First-principles data

cyclic C(CHCHO)CHCHCHCH adsorbed on the Rh(100) surface / RPBE//rev-vdW-DF2 (remark: the same calculation in rev-vdW-DF2 missed its lab check on binding energies) / G_ads (harmonic), 10 Pa, 200 °C -1.12 eV / G_ads (harmonic), 10 Pa, 300 °C -0.80 eV / G_ads (harmonic), 10 Pa, 400 °C -0.48 eV
rutile SnO2 in P4_2/mnm, tetragonal, zinc–hydrogen defect pair (Zn_Sn–H_i), C1 geometry, q = -1 / DFT-r2SCAN / H–O bond length at the defect 0.983 angstrom / H···A distance (A = nearest acceptor faced by the defect H, here O) 1.938 angstrom / net integrated spin magnetization 0 Bohr magnetons
monoclinic ZrO2, germanium–fluorine defect pair (Ge_Zr–F_i), charge 0, spin 1/2, about C1 symmetry, nucleus: O with 1 O at 2.07 Å and 3 Zr at 2.21 to 2.25 Å, part of the defect and with the most spin / r2SCAN on HSE06 geometries (remark: a lower, rearranged state exists; in a test radical the isotropic part was over 25% off the all-electron value) / isotropic hyperfine parameter a for ¹⁷O -87.8 MHz / axial component of the ¹⁷O hyperfine tensor, (A∥ − A_iso)/2 -93.6 MHz
bare amorphous InGaZnO4 surface, etch step CHF3(g) → CHF2 (on 1 O) + F (on 1 Ga), with the surface's O-Ga parted (CHF3 breaking its C-F bond), lateral cell area of 1.16 nm² / r2SCAN+rVV10 (remark: one patch of a glass that a learned potential made) / ZPE correction to the activation energy from the adsorbed state -0.06 eV / zero-point vibrational energy correction to the TS energy, with separated reactants as the zero of energy -0.05 eV / zero-point vibrational energy correction to the adsorption energy before reaction 0.02 eV / difference in zero-point vibrational energy between the product and the separated reactants 0.01 eV
Ag-doped (11-23)[1-100] symmetric tilt grain boundary in hcp Ru, occupying Ru lattice sites, 1.21 solutes per nm² / LAK + Landauer transport (remark: the same calculation in r2SCAN missed its lab check on pure metals' clean boundaries; may not be converged) / ΔγGB (specific resistance change from the clean GB) 0.020 fΩ m² / area-specific resistance 0.676 fΩ m² / average reflection probability R 54.2 % / area-normalised Landauer conductance, G/A 0.8010 ×10¹⁵ S/m²
O vacancy in the vicinity of the a-SiO2/a-Y2O3 interface, z = 1.3 Å into a-SiO2 (z = 0 at interface 1), bonding neighbors: 2 Si, 1 Y / DFT-r2SCAN (remark: one site in one model; includes a wider rearrangement of the stack; not converged with the cell's size; the same calculation in HSE06 missed its lab check) / effective correlation energy U_eff at charge state +1 -0.87 eV
4H-SiC, silicon–vacancy defect pair (Si_C–V_C), C_k–C_k site pair, M(q = -1) = 1 μ_B, M(q = -2) = 0 μ_B / r2SCAN + one-dimensional multiphonon theory with HSE06 coupling (remark: the same atoms are lower as another defect; it has rearranged away from the named sites; the carrier changes its orbital on the way; one vibration describes it poorly; such values missed their lab check badly, and real capture can be far faster) / electron capture cross section by direct multiphonon emission at room temperature for the defect in charge state -1 2.7e-22 cm²
beta-Si3N4, carbon–vacancy defect pair (C_N–V_N), on N bonded to 3 Si at 1.74 Å on average and N bonded to 3 Si at 1.74 Å on average, magnetization 1 μB per cell at charge -1 and 0 μB per cell at charge -2, not the lowest-energy form at charge -1 / DFT-HSE06 (remark: the pair isn't bound at some charges) / (2−/−) thermodynamic transition level above the valence band edge 3.53 eV / (2−/−) thermodynamic transition level below the conduction band edge 2.24 eV
ZB InP, silicon–vacancy defect pair (Si_In–V_P), charge +1, spin 1/2, about Cs symmetry, nucleus: In with 4 P at 2.54 to 2.61 Å, 4.03 Å from the atom with the most spin, mean of 2 alike / PBEsol on HSE06 geometries / net spin within the atom's Voronoi cell 0.029 electrons
oxygen vacancy with 2 incorporated hydrogen atoms near the interface of amorphous Hf0.5Zr0.5O2 on amorphous SiO2, a-Hf0.5Zr0.5O2 side of interface 1, d = 1.2 Å / DFT-HSE06 (remark: one site in one model; a nearby site is lower; a lower state of another sort isn't counted; a lower structure may be missing; not checked against measurements) / energy released on binding 2 free H atoms at constant charge +2 4.88 eV / Eb relative to 2 free H atoms (positive if bound), EF at midgap of a-Hf0.5Zr0.5O2 4.88 eV
S* on Al-terminated Al3Ti(110), 1.4 × 10¹⁴ S atoms/cm², lowest-energy position / rev-vdW-DF2 / height h of S above the top atoms of the bare surface 1.25 angstrom / minimum S–Al interatomic distance 2.25 angstrom / minimum S–Ti interatomic distance 2.63 angstrom / partial charge on S from Bader analysis -1.44 e
wurtzite AlN, zirconium–vacancy defect pair (Zr_Al–V_N), charge 0, spin 1, about Cs symmetry, nucleus: Al with 4 N at 1.88 to 1.90 Å, 3.31 Å from the atom with the most spin, mean of 2 alike / r2SCAN on HSE06 geometries (remark: the isotropic part lacks core polarization) / ²⁷Al Fermi contact coupling A_iso 4.90 MHz / ²⁷Al dipolar hyperfine coupling b (A∥ = a_iso + 2b) 0.59 MHz
InMe3 adsorbed on GaN(0001), with three F for every four top Ga atoms, coverage 0.95 per nm², reacted: split into InC2H6 (on F and Ga) and CH3 (on Ga), 1 In-C bond opened / r2SCAN+rVV10 (remark: the slab has an unscreened polarization field) / d_min(C_ads-Ga_surf) 1.94 angstrom / d_min(In_ads-F_surf) 2.17 angstrom
the reaction TiCl4(g) + 2 Si3H8(g) → TiSi2(s) + 2 SiCl2(g) + 4 H2(g) + 2 SiH4(g) / ωB97M-V with measured sublimation enthalpies and rev-vdW-DF2's formation energy of the solid (remark: this method missed its lab check) / enthalpy of reaction at 298 K 0.74 eV
amorphous Ga-Zn oxide (Ga:Zn = 5:1), O atom (bonded to 2 Ga and 1 Zn at 1.84 to 2.03 Å), defect-free, quenched sample 8 / LAK on r2SCAN geometries (remark: such values missed their lab check; a learned potential made the glass) / ¹⁷O quadrupole coupling constant (C_Q) 4.80 MHz
CH2CCHC(ads) → CH2C(ads) + CHC(ads) on C-covered Ir(111), initial C coverage 3.9 atoms nm⁻², simulation cell of 1.03 nm² in the surface plane / harmonic transition-state theory on RPBE//rev-vdW-DF2 (remark: the layer rearranges into a higher form than its reference, and a lower one may exist; the search may have missed a lower arrangement of the layer) / log10 k_fwd (s⁻¹) at 200 °C -3.1 / log10 k_fwd (s⁻¹) at 300 °C -0.1 / log10 k_fwd (s⁻¹) at 400 °C 2.0 / log10(k_rev/s⁻¹) at 300 °C, per site at unit coverages 3.5
the aqueous cleavage of the Ta-O bond of TaO(OH)2-OTaO(OH)2 (a cluster model of Ta2O5) by HF, 3 further explicit waters, etchant at 1 mol/L, a path on which the metal first binds the new group / ωB97M-V/SMD//B3LYP-D4 (remark: this method missed its lab check; includes the metal's uptake of water; the metal may hold too few waters; forms with a further bridge, which can be much lower, were left out) / electronic energy of the pre-reaction complex with respect to the separated reactants -128.3 kJ/mol / electronic energy of transition state 1 (tantalum–fluorine bond formation) referenced to the infinitely separated reactants -125.9 kJ/mol / TS2 electronic energy (H transfer, vs. free reactants) -118.9 kJ/mol / electronic energy at the third saddle point (breaking Ta···O bond, transfer of H) with the separated reactants taken as zero -137.0 kJ/mol
N2H4* → NH2NH* + H* on Mo(110) precovered with 1.1 C6H6/nm², simulation cell of 1.75 nm² in the surface plane / harmonic transition-state theory on rev-vdW-DF2 (remark: this method missed its lab check on clean surfaces' barriers; any barrier to entering the layer is left out) / log₁₀ of the reaction probability per gas-surface collision at 300 °C, without blocking by the layer 0.0
HF/HCl attack on the Si–O bond of Si(NH2)(OH)2–OSiH3 (SiON cluster model) in water, associative mechanism, 3 additional explicit waters, preformed etchant complex at 1 mol/L / r2SCAN-D4/SMD//B3LYP-D4 (remark: this method missed its lab check; the change with temperature is unreliable; probably overstates the barrier, as another protonated group would leave first) / log10 of the per-bond transition state theory rate in s⁻¹ at 80 °C with 1 M preformed etchant complex 6.7
bare (110) face of GaAs, surface Ga atom (bonded to 3 As, and to C of the adsorbate; 0.3 Å below the adsorbate-free surface's top heavy atom) beside intact adsorbed hexafluorobutadiene, surface coverage 0.74 nm⁻² / r2SCAN on r2SCAN+rVV10 geometries / ground-state Bader charge of Ga 0.84 e / final-state Bader charge of Ga, including the core-hole charge 0.82 e
[Pb(C2H7NO)(OH)]+ (solvent: water), distorted trigonal pyramidal, singlet, ligand bound by 1 alcohol OH and 1 amine N, protonated at coordinated alcohol O; ligand, in any protonation state: ethanolamine / B3LYP-D4/C-PCM with no outer waters / O–H bond length for the most positively charged H 0.971 angstrom / ZPE correction 294.8 kJ/mol / co-ordination number of the lead centre 3
α-cristobalite SiO2(101) with 4.9 single silanols per nm², band of the symmetric C-H stretch of CH3 bonded to Si (3 modes per cell) at the reacting site before the step O-SiMe3* + AlMe2(OiPr) → O-AlMe(OiPr)* + SiMe4 (earlier: SiMe3(NMe2) binds at O-H and loses NMe2 as HNMe2), 1.6 nm² cell / DFT-PBEsol (remark: not checked against measurements) / infrared intensity I⊥ (per cell, field perpendicular to the surface plane) 1.6 km/mol
bare Al(111), band of the rock of CH3 bonded to Si (the 3rd highest in wavenumber of 3 such; one mode per cell) at the reacting site after the step SiMe3(NMe2) → SiMe3* + NMe2*, 1.1 nm² cell / r2SCAN+rVV10 (remark: such values missed their lab check in r2SCAN+rVV10; the product may have lower forms) / harmonic wavenumber 664 cm^-1 / vibrational wavenumber in the harmonic approximation with hydrogen exchanged for deuterium 499 cm^-1
PH3 adsorbed on Al/Cu-terminated η2-CuAl(001) (axes b < c < a) / optB88-vdW//rev-vdW-DF2 (remark: the same calculation in rev-vdW-DF2 missed its lab check) / Ead (negative = bound) -0.71 eV
shorted FeCAP made of (001)-oriented Pca21 HfO2 and Ir(110) electrodes, 8 cation planes thick, fcc Ir strained to fit the film, abrupt single-domain model, polarization counted from cubic fluorite, polarized from bottom to top, with one O moved from the film's outermost layer into the electrode at the top interface, one per 79 Å², neutral cell, planes counted from the interface that the polarization points away from / r2SCAN+rVV10 (remark: not checked against measurements; an electrode reconstructed; the defect may be spread over several sites) / average cation Bader charge in cation layer 7 2.65 e / average cation Bader charge in cation layer 8 2.41 e
amorphous Al2O3/bixbyite In2O3(001) interface with one nearby Al atom replaced by In, 0.9 Å from interface 1 in a-Al2O3, coordinated by 4 O / TASK (remark: one site in one model; shallow levels aren't counted) / q (stable for all EF in the bixbyite In2O3 gap) 0.00 e
the reaction Cu(cyclo[CCH2CH2CHCHCH2CH2CH])(hfac)* → Cu(hfac)* + cyclo[CCH2CH2CHCHCH2CH2CH]* on Al/Cu-terminated θ-CuAl2(101), hfac: hexafluoroacetylacetonate / r2SCAN+rVV10//rev-vdW-DF2 (remark: the same calculation in rev-vdW-DF2 missed its lab check; the saddle has no imaginary mode on a rigid slab; the barrier may be too low, as DFT didn't follow the whole path) / intrinsic activation energy of the surface step, from the adsorbed reactant 0.22 eV
amorphous Sc2O3, one Kr atom, at one cell's bottleneck, in a ring of 5 Sc and 5 O atoms, centred 1.16 Å from the nearest atom of the undisturbed glass, closest contact Kr to O 2.52 Å / r2SCAN+rVV10 (remark: not checked against measurements; a learned potential made the glass; bonds of the glass change; a lower path may be missing) / activation energy of permeability (peak of the lowest-barrier path across the glass, gas-phase reference) 5.21 eV / percolation barrier for diffusion through the glass, measured from the deepest site 3.99 eV / zero-point energy correction to the permeation barrier 0.02 eV
a free-standing (100) film of 6 cation layers cut from β (C2/m) Ga2O3, indexed on a 12.2 × 3.0 × 5.8 Å cell, 2×1 cell, bare, doped with 2 Mg for Ga and 1 O vacancy per 35 Å² cell, dopants in the outermost cation layer / r2SCAN on r2SCAN+rVV10 geometries (remark: not checked against measurements) / solution energy (taking up rock-salt MgO and giving off β-Ga2O3) 0.672 eV per Mg / doping-induced change in the vacuum level difference (dopant-side surface minus opposite surface) -0.24 eV
hydrogen-terminated silicon (111) with one hydrogen atom on each outermost silicon atom, Cl atom (in ClOS; bonded to S) of reacted SOCl2 (split into ClOS (on Si) and Cl (on Si)), surface coverage 0.87 nm⁻² / r2SCAN on r2SCAN+rVV10 geometries (remark: other products may be lower) / ground-state Bader charge of Cl -0.26 e
wurtzite-phase Al0.67Sc0.33N(0001) layer between two tungsten (110) contacts held at the same potential, 8 cation planes thick, ordered alloy with zigzag chains of the rarer cation, bcc W strained to fit the film, abrupt single-domain model, with 1/3 N removed for each outermost cation at its top interface / TASK on r2SCAN+rVV10 geometries (remark: not checked against measurements) / ΦBn(P↑) − ΦBn(P↓), averaged over both interfaces -0.17 eV
the product complex of the gas-phase silylation Co(acac)2 + SiH2Cl2 → Co(SiHCl2)(acac) + Hacac, quartet; Hacac: acetylacetone (enol), acac: acetylacetonate / ωB97X-D3(BJ) / Co–O distance (bond broken in the reaction) 2.05 angstrom / Mayer bond order for the cobalt–oxygen bond that undergoes cleavage in the reaction 0.30 / H–Si distance (bond broken in the reaction) 4.51 angstrom / Mayer bond order for the hydrogen–silicon bond that undergoes cleavage in the reaction 0.00 / d(Co–Si) for the bond formed by the reaction 2.40 angstrom / MBO(Co–Si) for the bond formed during the reaction 0.88